Simulation summary

D03 LaMg3, DFT-r2SCAN optimised crystal structure by r2SCAN + SOC → average carrier speed at the Fermi level 6.12 ×10⁵ m/s
enargite-type Cu3SbS4, structure relaxed with r2SCAN, axes chosen so that a > b > c by DFT (r2SCAN) (remark: its Fermi surface is small, so slight doping could change this greatly; it has a gap, or nearly one, in some functional, so may be no metal) → average carrier speed at the Fermi level 1.80 ×10⁵ m/s
La4C2Br5 in Immm, relaxed using the r2SCAN functional, a the shortest axis and c the longest by hybrid DFT (HSE06) (remark: without dispersion, so weakly bound layers or chains may lie too far apart) → average carrier speed at the Fermi level 5.26 ×10⁵ m/s
BaPdSi3 in I4mm, DFT-r2SCAN optimised crystal structure by DFT (PBEsol) → average carrier speed at the Fermi level 7.54 ×10⁵ m/s
Sc2Ni in Fd-3m, r2SCAN structure by DFT (r2SCAN) → average carrier speed at the Fermi level 1.22 ×10⁵ m/s
Zr5CdPb3 in P63/mcm, DFT-r2SCAN optimised crystal structure by DFT (r2SCAN) → average carrier speed at the Fermi level 3.31 ×10⁵ m/s
AlB2-type YB2 in P6/mmm, r2SCAN structure by hybrid DFT (HSE06) → average carrier speed at the Fermi level 7.64 ×10⁵ m/s
BaCuSn2 in Cmcm, after r2SCAN structural relaxation, unit cell with c < a < b by DFT (PBEsol) → average carrier speed at the Fermi level 6.54 ×10⁵ m/s